Calculated properties

* AlAs [F-43m, #216], uniaxial strain εzz, z ⊥ (111), εxx = εyy = εxy = 0: DFT (PBEsol) (remark: not checked against measurements) theoretical strength σth without Poisson contraction (uniaxial strain, first Cauchy stress peak) 14.0 GPa, ε_eng at peak tensile stress 18 %
* OZn [P63mc, #186], wurtzite, uniaxial strain perpendicular to the (0001) plane, in-plane lattice parameters fixed: DFT (r2SCAN) (remark: not checked against measurements) theoretical strength σth without Poisson contraction (uniaxial strain, first Cauchy stress peak) 23.7 GPa, ε_eng at peak tensile stress 13.5 %, ratio of theoretical strength to longitudinal modulus 0.108